First-principles data

rev-vdW-DF2 run on bis(1-dimethylamino-2-methyl-2-propoxo)germanium adsorbed on bare Cu(111), molecularly adsorbed at 0.67 per nm² finished: shortest bond from adsorbate Ge to surface Cu = 2.38 Å
r2SCAN run on diamond cubic silicon, substitutional Mn, M_tot = 3 μ_B at q = 0, M_tot = 4 μ_B at q = -1 (remark: may be a broken-symmetry spin state; the carrier changes its orbital on the way; such barriers missed their lab check, and real ones can be far lower) finished: Marcus electron-capture barrier, q = 0 = 0.12 eV
r2SCAN with HSE06 band edges run on B-tantalum pentoxide, P-on-O substitution, occupying 8f with 2 Ta neighbours at an average 1.92 Å (remark: this method missed its lab check on levels) finished: 0–0 transition energy for hole capture starting from charge state -1 = 3.14 eV, Franck-Condon shift d_FC for capture of a hole by a center of charge -1 = 0.66 eV, average phonon energy ⟨ħω⟩ for hole trapping at a defect of charge -1 = 71 meV, classical hole capture barrier from the configuration coordinate diagram (initial charge -1) = 2.31 eV, PL band width W(300 K) for hole capture by the -1 state = 0.55 eV
r2SCAN+rVV10 run on bare ruthenium(0001), reaction Ru(EtCp)2 → C14H17Ru* + H* (by C-H scission; Ru(EtCp)2 = bis(ethylcyclopentadienyl)ruthenium) at a full inhibitor layer of bis(dimethylamino)dimethylsilane (bound by SiMe2(NMe2)2 → SiC6H17N2* + ½ H2; 1.9 per nm²), less one molecule per cell,, supercell area of 1.57 nm² (remark: not checked against measurements) finished: reaction energy to the adsorbed products, relative to the separated reactants = -1.04 eV
HSE06 on r2SCAN geometries run on low-density non-crystalline InGaZnO4 (mass density 5.53 g/cm³), Zn atom (bonded to 5 O; to 4 O without the defect; 2.89 Å from the defect) at interstitial H (charge +1; as a hydroxyl; nearest metals Zn at 2.5 Å, In at 2.6 Å, Zn at 2.6 Å, Ga at 2.7 Å and Zn at 2.9 Å) (remark: such values missed their lab check; a learned potential made the glass; the structure isn't a minimum in HSE06; includes a lasting rearrangement of the glass; the sign means little, as η is near 1) finished: QCC C_Q for Zn-67 = -20.3 MHz
B3LYP-D4/C-PCM run on fourth transition state in the aqueous cleavage of the Si-N bond of Si(NH2)2(OH)-NHSiH3 (a cluster model of silicon nitride) by water (helped by acetic acid), 3 further explicit waters, etchant at 1 mol/L, associative path; at this point: Si-O forms finished: Si–N(leaving group) distance = 1.742 Å, unsigned wavenumber of the imaginary mode = 100 cm-1, bond-forming Si–O distance = 2.402 Å, angle between the incoming and leaving groups at the reaction center = 178 °
scalar-relativistic MP2 run on an isolated pair of neutral Ge and Bi atoms, lowest electronic state found, classical scattering by the repulsive part of the potential, by centre-of-mass energy (remark: not checked against measurements) finished: σ_m at 100 eV = 4.97 Å², σ_m at 300 eV = 3.24 Å²
LC-ωPBE-D3(BJ)/SMD//B3LYP-D4 run on aqueous cleavage of the Si-N bond of Si(OPO(OH)2)(OH)2-NHSiH3 (a cluster model of nitride in phosphoric acid) by water (helped by H3PO4), extra explicit waters: 3, etchant: 1 M, mechanism: associative (remark: this method missed its lab check; the change with temperature is unreliable; ωB97M-V's Si-N barriers are far below those from measured etch rates) finished: base-10 logarithm of the per-bond Eyring rate in s⁻¹ at 80 °C and an etchant concentration of 1 mol L⁻¹ = 9.0, base-10 logarithm of the per-bond Eyring rate in s⁻¹ at 160 °C and an etchant concentration of 1 mol L⁻¹ = 7.5
PBE0-D3(BJ) on r2SCAN+rVV10 geometries run on amorphous Hf2Si2O5N2, reaction Hf-O + H2O → Hf-OH + H-O of one molecule with one Hf-O bond, at one 2.11 Å bond picked as typical, with the attacked Hf bonded to 4 O and 2 N, and the leaving O to 1 Si and 2 Hf at angles of 97° and 100° to the bond (remark: not checked against measurements; a learned potential made the glass; other bonds change too; the search is unsure in glasses with a metal) finished: ΔE(free molecule + empty glass → pre-reaction complex) = -0.63 eV
HSE06 on r2SCAN geometries run on amorphous indium gallium zinc oxide with an atomic ratio of In:Ga:Zn = 5:1:6, In atom (bonded to 4 O; 3.42 Å from the defect) at interstitial H (charge -1; as H on metal; nearest metals Zn at 1.9 Å, In at 2.0 Å, In at 2.2 Å, Zn at 3.2 Å and Ga at 3.3 Å) (remark: such values missed their lab check, which had only other elements; a learned potential made the glass; usually not the lowest form at this charge) finished: ¹¹⁵In quadrupolar coupling constant C_Q = 158 MHz
ωB97M-V/C-PCM//B3LYP-D4 run on GeH2(SiH3)-H + H2O (aqueous Ge-H cleavage, SiGe cluster model), in neat water with 3 additional explicit waters, direct route without adduct formation (remark: this method missed its lab check) finished: ΔG of the reactant complex vs. separated reactants (25 °C) = 31.9 kJ mol⁻¹, ΔG‡ vs. separated reactants (Ge–O formation, Ge–H cleavage, 4 H transfers, 25 °C) = 200.5 kJ mol⁻¹, free energy of the product complex with respect to the isolated reactants at 25 °C = 28.3 kJ mol⁻¹
rev-vdW-DF2 run on Sc(cyclo[CCHCHCHCH]) adsorbed on Al/Sc-terminated Al3Sc(111) precovered with 10.3 N per nm², A = 1.16 nm² (remark: the surface itself rearranges; the layer rearranges into a higher form than its reference, and a lower one may exist; may include a further rebuilding of the surface) finished: shortest scandium-scandium bond from adsorbate to surface = 3.03 Å, shortest Sc–Al bond length between adsorbate and surface = 3.32 Å, shortest C–Al bond length between adsorbate and surface = 1.98 Å, d_max(Sc-C) within the adsorbate = 2.51 Å, longest intra-adsorbate C-C bond length = 1.44 Å
ωB97M-V/SMD//B3LYP-D4 run on bond-cleaving attack of HF, accompanied by AcOH, on the Si–N bond of the Si3N4 cluster model Si(OH)3-N(SiH3)2 in water, microsolvated by 3 additional H2O, c(preassociated etchant) = 1 mol/L, associative path (remark: this method missed its lab check; ωB97M-V's Si-N barriers are far below those from measured etch rates) finished: gas-phase electronic energy component of the Gibbs free energy of activation at 25 °C = -20.9 kJ mol⁻¹, solvation part of ΔG_act (continuum model, T = 25 °C) = 8.8 kJ mol⁻¹, ZPE contribution to ΔG‡ at 25 °C = 12.0 kJ mol⁻¹, thermal contribution to the activation enthalpy (excluding zero-point energy) at 25 °C = -4.9 kJ mol⁻¹, −TΔ‡S (25 °C) = 68.4 kJ mol⁻¹
ωB97M-V/SMD//B3LYP-D4 with no outer waters run on aqueous conversion of [Ru(C2H8N2)(H2O)4]³⁺ (octahedral, doublet, ligand bound by 2 amine N) to [Ru(C2H9N2)(OH)(H2O)4]³⁺ (octahedral, doublet, ligand bound by 1 amine N, protonated at amine N), balanced by liquid water; ligand, in any protonation state: ethylenediamine (remark: not checked against measurements) finished: standard free energy change ΔG° at 25 °C = 31.2 kJ mol⁻¹
rev-vdW-DF2 run on HfCp2 adsorbed on Si-terminated HfSi(210) (axes b < c < a) finished: shortest Hf–Si bond length between adsorbate and surface = 2.79 Å, shortest hafnium-hafnium bond from adsorbate to surface = 3.37 Å, shortest C–Hf bond length between adsorbate and surface = 2.53 Å, shortest H–Hf bond length between adsorbate and surface = 2.17 Å, d_max(Hf-C) within the adsorbate = 2.60 Å, longest intra-adsorbate C-C bond length = 1.44 Å
r2SCAN on r2SCAN+rVV10 geometries run on clean (100) surface of germanium with p(2×2) ordering of buckled dimers, reacted AsH3 (split into AsH2 (on Ge) and H (on Ge)), adsorbed at an areal density of 0.78/nm² (remark: other products may be lower) finished: adsorbate-induced vacuum level shift relative to the adsorbate-free surface = 0.05 eV
HSE06 on r2SCAN geometries run on amorphous In-Ga-Zn oxide (In:Ga:Zn = 1:3:2), In atom (bonded to 6 O at 2.14 to 2.26 Å), defect-free, quenched sample 2 (remark: such values missed their lab check, which had only other elements; a learned potential made the glass) finished: ¹¹⁵In quadrupolar coupling constant C_Q = 123 MHz
HSE06 run on hexagonal LuAgSn (space group P63mc), r2SCAN lattice parameters and atomic positions finished: specific Sharvin conductance, (0001) plane = 0.0781 ×10¹⁵ S/m², specific Sharvin conductance, (10-10) plane = 0.129 ×10¹⁵ S/m², specific Sharvin conductance, (11-20) plane = 0.133 ×10¹⁵ S/m², specific Sharvin conductance, (10-11) plane = 0.121 ×10¹⁵ S/m²
PBEsol run on rutile TiO2 with 1 O replaced by N and 1 interstitial hydrogen in a supercell of 8 formula units, lowest-energy ordering found, stress-free Cm structure, ideal rutile setting with a ≤ b, clamped single-domain response at 0 K (remark: the same calculation in r2SCAN+rVV10 missed its lab check; a very soft mode makes the permittivity uncertain along one axis; the cell is polar, so this may be a frozen ferroelectric's response; its symmetry isn't settled; undoped rutile TiO2 comes out much too soft) finished: lower bound on the mean static permittivity = 200, static ε_r (E ∥ a) = 116, static κ along the b axis = 150, lower bound on the static permittivity along c = 350
rev-vdW-DF2 run on (101)-oriented alpha-cristobalite SiO2 with 4.9 Q3 Si-OH surface sites per nm², band of the Ru-C stretch of CH bonded to two C and Ru (mixed with the skeletal bend at Ru bonded to five C and two O; skeletal bend at CH bonded to two C and Ru; one mode per cell) at the reacting site after the step O-H* + Ru(EtCp)(dmpd) → O-Ru(EtCp)* + Hdmpd (dmpd = 2,4-dimethylpentadienyl), simulation cell of 1.6 nm² (remark: such values missed their lab check in r2SCAN+rVV10; the product may have lower forms; less sure, as it couples to atoms that were held) finished: harmonic normal-mode frequency = 366 cm-1
r2SCAN+rVV10 run on one Mo atom on free-standing nanoporous graphene with a H-terminated one-ring pore (6 C atoms removed, 6 rim atoms each bonded to one H), at its landing site (remark: this method missed its lab check) finished: out-of-plane distance from the centre plane of the sheet = 1.88 Å
a collision-limit estimate on r2SCAN-D4//PBE0-D3(BJ) run on the gas-phase reaction BH3(AsH3) → BH3 + AsH3 (remark: not checked against measurements) finished: log₁₀ of the upper-bound high-pressure-limit rate coefficient in s⁻¹ at 200 °C = 8.5, log₁₀ of the upper-bound high-pressure-limit rate coefficient in s⁻¹ at 300 °C = 10.0, log₁₀ of the upper-bound high-pressure-limit rate coefficient in s⁻¹ at 400 °C = 11.0
PBE0-D3(BJ)/SMD//B3LYP-D4 with 12 explicit outer waters run on the aqueous half-reaction [WO2(OH)(H2O)3]⁺ + H⁺ + e⁻ ⇌ [WO(OH)2(H2O)3]⁺ (remark: the method's mean absolute error on like measurements is 0.19 V) finished: E°_red (vs. SHE) = -0.43 V
r2SCAN run on interstitial H in a stack of amorphous Ta2O5 between TiN(001) electrodes, 5.7 Å from the electrode's outer plane at interface 1, in the amorphous Ta2O5, 8.6×10¹³ per cm² (remark: one site in one model; includes a wider rearrangement of the stack; only one void was searched; not checked against measurements) finished: formation energy at the metal gate Fermi level, chemical potential from H2 molecules = 0.26 eV
r2SCAN run on amorphous Ga2O3, Ga atom (bonded to 4 O; 2.75 Å from the defect) at interstitial H (charge -1; as H on metal; nearest metals Ga at 1.6 Å, Ga at 2.3 Å, Ga at 2.6 Å, Ga at 2.7 Å and Ga at 3.1 Å) (remark: not checked against measurements; a learned potential made the glass; usually not the lowest form at this charge; includes a lasting rearrangement of the glass; without the cell's charged background, about 0.2 eV higher per unit of positive charge; with the core hole its sign may differ) finished: initial-state contribution to the Ga 1s binding energy shift from the average over Ga atoms in the defect-free film = 0.18 eV, initial-state Ga 1s core-level binding energy shift relative to the same atom in the defect-free structure = -0.07 eV
HSE06 run on periclase (magnesium oxide), N at an interstitial site (remark: a lower state may be missing; the guest may have taken a host atom's site; a charge may not be stable; the host's gap may be too narrow; this method missed its lab check) finished: (-/3-) level relative to the valence band maximum = 6.35 eV, (-/3-) level's depth below the conduction band minimum = 0.18 eV
r2SCAN+rVV10//rev-vdW-DF2 run on CHC(ads) layer on TaN(10-11) (ε phase, N-term.), A = 1.12 nm² (remark: not checked against measurements) finished: mean energy of formation per adsorbate from CH4(g) and H2(g) at 7.1 per nm² = 3.38 eV
ωB97M-V//PBE0-D3(BJ) run on gas-phase reaction PtMe2(PMe3)2 → PtMe(PMe3)2 + Me (remark: not checked against measurements) finished: bond dissociation energy at 298 K (as an enthalpy) = 285.5 kJ mol⁻¹, ΔG (298 K, 1 bar) = 228 kJ mol⁻¹, ΔG (500 K, 1 bar) = 190 kJ mol⁻¹, ΔG (700 K, 1 bar) = 152 kJ mol⁻¹
ωB97M-V without VV10//ωB97X-D3(BJ) run on gaseous Ta(NtBu)(NH2)2, name: diamido(tert-butylimido)tantalum (remark: not checked against measurements) finished: mean static electronic polarisability = 18.9 Å^3
CCSD(T)//ωB97X-D3(BJ) run on gas-phase DEA reaction PO2Br + e⁻ → POBr + O⁻ (remark: not checked against measurements) finished: 0 K thermochemical threshold energy = 3.48 eV
optB88-vdW//rev-vdW-DF2 run on MoCl3* → MoCl2* + Cl* on the Si-terminated Mo5Si3(110) surface (remark: the same calculation in rev-vdW-DF2 missed its lab check) finished: transition-state energy relative to the adsorbed reactant = 0.65 eV
r2SCAN run on amorphous indium gallium zinc oxide with an atomic ratio of In:Ga:Zn = 3:1:1, In atom (bonded to 5 O; 3.62 Å from the defect) at an O vacancy holding one H (charge -1; as H on metal; the missing O was bonded to 3 In; nearest metals In at 1.8 Å, In at 2.0 Å, In at 2.5 Å, Zn at 2.6 Å and In at 3.6 Å) (remark: not checked against measurements; a learned potential made the glass; metals trap two of the electrons, and in HSE06 such forms are almost never as stable as charge +1; without the cell's charged background, about 0.2 eV higher per unit of positive charge; with the core hole its sign may differ) finished: initial-state contribution to the In 1s binding energy shift from the average over In atoms in the defect-free film = 0.07 eV, initial-state In 1s core-level binding energy shift relative to the same atom in the defect-free structure = -0.09 eV